Simulation summary

r2SCAN meta-GGA gives an O atom (neighbours Ga at 1.93 Å (which has 3 O), Zn at 1.96 Å (4 O), In at 2.13 Å (5 O), Zn at 2.25 Å (5 O); 3.06 Å from the defect) at an O vacancy (charge 0; the missing O was bonded to 2 Ga and 1 Zn; nearest metals Ga at 1.5 Å, Ga at 1.7 Å, Zn at 2.0 Å, Zn at 3.5 Å and Ga at 3.6 Å) in amorphous InGaZnO_x (In/Ga/Zn molar ratio 1/1/2) (remark: such values missed their lab check; a learned potential made the glass) a nuclear quadrupole coupling constant C_Q of ¹⁷O of 2.68 MHz and a ηQ of 0.30.